{"compound": "La3Mg4Lu", "space_group": "No. 123", "method": "PBEsol", "remark": "doubtful: the k-mesh, or the interpolation on it, may be too coarse", "c [angstrom]": 15.53}
{"compound": "Ti (titanium)", "space_group": "No. 166", "system": "+0.8% [1-100] uniaxial strain", "method": "r2SCAN", "c [angstrom]": 21.04, "density ρ [g cm⁻³]": 4.564, "nearest-neighbor distance averaged over all atoms [angstrom]": 2.868, "minimum first-shell coordination distance d_min of Ti [angstrom]": 2.868, "longest Ti bond length in the first coordination shell [angstrom]": 2.942, "average transverse strain [%]": -0.253, "experiment": "unstrained Ti (α (hcp), P63/mmc): density 4.54 g/cm³ (293 K)"}
{"compound": "Ta2Ru5Co", "space_group": "P4/mmm", "system": "+3% biaxial strain in the (100) plane", "method": "r2SCAN", "c [angstrom]": 7.870, "density ρ [g cm⁻³]": 13.29, "nearest-neighbor distance averaged over all atoms [angstrom]": 2.678, "minimum first-shell coordination distance d_min of Ru [angstrom]": 2.661, "longest Ru bond length in the first coordination shell [angstrom]": 2.835, "relative change in the (100) interplanar spacing [%]": -3.552}
{"compound": "Ta7Pt6", "space_group": "R-3m", "system": "-1.5% uniaxial strain along [11-20]", "method": "r2SCAN", "c [angstrom]": 27.79, "density ρ [g cm⁻³]": 18.75, "nearest-neighbor distance averaged over all atoms [angstrom]": 2.669, "minimum first-shell coordination distance d_min of Pt [angstrom]": 2.538, "longest Pt bond length in the first coordination shell [angstrom]": 3.182, "average transverse strain [%]": 0.374}